PBEsol gives L10 FeNi (+3% [001] uniaxial strain, lateral dimensions fixed) a calculated band gap of 0.0 eV.
EAM (force field) predicts that Fe2CoPt5Ni2 intermetallic in P4mm (-1% (100) biaxial strain) has a volume of 13 Å³/atom.
LDA predicts that CdMnSe2 in Cm (-0.8% biaxial strain in the (010) plane) has a largest spin moment on one atom of 4.527 μB.
PBE+D3(BJ) gives tetradymite-type Sb2SeTe2 in R-3m (uniaxial strain ε = +1.5% along [11-20]) a lowest optical phonon at the zone centre (negative if imaginary) of 49.16 cm⁻¹.
PBE+SOC predicts that a 2D sheet of molybdenum rhenium sulfide (MoReS4) (under an in-plane biaxial strain of +4%) has a density of states within about 0.2 eV of the Fermi level of 0.453 states/eV per atom.
PBEsol predicts that manganese sulfide (MnS) in Cmc2_1 has a shear modulus (Hill average) of 13.74 GPa, a Young's modulus (Hill average) of 38.12 GPa, a largest spin moment on one atom of 3.659 μB, a Poisson's ratio (Hill average) of 0.387, a longitudinal speed of sound in a polycrystal of 4.462 km/s and a transverse speed of sound in a polycrystal of 1.917 km/s. Experiment gives MnS (α, Fm-3m) an ordered moment of 5 μB (for Mn, low temperature, neutron diffraction).
r²SCAN predicts that Ge2Sb2Se2Te3 in Cm (uniaxial strain ε = +1% along [100]) (remark: doubtful: the gap is so narrow that the bands may be crossed or inverted) has a calculated smallest direct gap of 0.186 eV.
WC gives Ge3Si2Sn in I-4m2 a volume of 24 Å³/atom.
PBE gives FePt3Ni2 intermetallic in Pmmm a volume of 14 Å³/atom.
PBE gives KNaZn2F6 in Fm-3m (+3% uniaxial strain along [001]) a density of 3.655 g/cm³, a mean distance to the nearest neighbour of 2.216 Å, a shortest distance from K to its first shell of neighbours of 2.874 Å, a longest distance from K to its first shell of neighbours of 2.929 Å and a mean transverse strain of -0.770 %.
PBEsol predicts that strontium cobalt vanadium oxide (Sr2CoVO6) in P4/mmm (under 8 GPa pressure) (remark: doubtful) has a net magnetic moment of 0.2 μB/atom.
optB88-vdW gives lead mercury selenide (PbHgSe2) in P-6m2 (under 1 GPa pressure) a volume of 34 Å³/atom.
HSE06@PBE predicts that yttrium aluminum oxide (YAlO3) in R32 has a calculated smallest direct gap of 6.022 eV.
rev-vdW-DF2 predicts that ordered W0.25Mo0.75O3 in Pm (+0.75% shear, axes [010] and [100]) has a mean distance to the nearest neighbour of 1.778 Å, a shortest distance from Mo to its first shell of neighbours of 1.680 Å and a longest distance from Mo to its first shell of neighbours of 2.130 Å.
LDA gives SSb2SeTe in R3m a calculated smallest direct gap of 0.566 eV.
LDA gives gallium tantalum oxide (GaTaO4) in P3_121 a volume of 17 Å³/atom.
PBE gives B4GeZn in Pmmm (remark: doubtful: it includes the strain energy of another functional's geometry) a formation energy of 0.4 eV/atom.
r²SCAN+D3(BJ) gives SrMgSe2 in R-3m (remark: doubtful: it includes the strain energy of another functional's geometry) a formation energy of -1.9 eV/atom.
PBEsol gives In3P2As in Pmm2 (-2% biaxial strain in the (001) plane) (remark: doubtful: the gap is so narrow that the bands may be inverted) a mean electron effective mass of 0.02 m_e.
LDA predicts that ScTaSb2Cl2 in P2/m has a density of states within about 0.2 eV of the Fermi level of 0.523 states/eV per atom.
PW91 gives C2SiTa in P3m1 a density of states within about 0.2 eV of the Fermi level of 0.209 states/eV per atom.
r²SCAN+D3(BJ)-ATM predicts that AsIn3Sb2 in Imm2 has a volume of 32 Å³/atom.
PBE predicts that chromium boride (Cr5B3) in I4/mcm (uniaxial strain ε = -2.4% along [001]) has a density of states within about 0.4 eV of the Fermi level of 0.770 states/eV per atom, an energy relative to the unstrained cell of 7.409 meV/atom and a uniaxial stress, positive in tension of -11.03 GPa.
rigid-ion Morse (force field) predicts that NaCl-type OSr has a shear modulus (Hill average) of 41.56 GPa, a Young's modulus (Hill average) of 105.5 GPa, an elastic constant C11 of 171.5 GPa, an elastic constant C12 of 28.42 GPa and an elastic constant C44 of 28.41 GPa. As measured, OSr (Fm-3m) has a shear modulus of 58.7 GPa, a Young's modulus of 143 GPa (cubic, polycrystal, 293 K), a C11 of 170 GPa (298 K), a C12 of 43.5 GPa (cubic, single crystal, 300 K) and a C44 of 56 GPa (NaCl type, single crystal, 298 K, adiabatic).